Computed values

compound & symmetry & case & method & remark & result \\
\hline
W(BO3)2 & C2/m, #12 & - & r²SCAN+rVV10 & - & layer exfoliation energy 14.6 meV Å⁻²; energy of exfoliation 35 meV/atom; E_exf (lower-energy stacking) 17.5 meV Å⁻²; monolayer ionization potential 7.34 eV \\
SrMgF4 & Cmc21 & Li on Mg's site & HSE06 hybrid DFT & further charges may be stable & (0/-) acceptor level above the valence band 1.32 eV; (0/-) acceptor level below the conduction band 7.80 eV \\